Calculated properties

KMgNiO6I (P312), +1.2% biaxial strain in the (0001) plane by DFT (PBEsol) => volume 15.3 Å^3/atom